tetragonal CoNiSi4 [No. 123] by r²SCAN → formation energy -0.42 eV/atom
orthorhombic CaNb2O6 [No. 60] by r²SCAN → formation energy -3.14 eV/atom [lab value: formation enthalpy -2675.2 kJ/mol (298 K)]
ZrOSe [P213] by r²SCAN → formation energy -2.63 eV/atom
trigonal BiTh3Te2 [No. 164] by r2SCAN+rVV10 → formation energy -1.09 eV/atom
orthorhombic Ca2AgAuO4 [No. 64] by r²SCAN → formation energy -1.76 eV/atom
cubic Au3TaTe4 [No. 215] by r2SCAN+rVV10 → formation energy -0.20 eV/atom
WMo3Re4 [Pm] by r²SCAN → formation energy 0.02 eV/atom
ilmenite NiTiO3 [R-3] by r²SCAN → formation energy -2.48 eV/atom [lab value: formation enthalpy -287.35 kcal/mol (298 K)]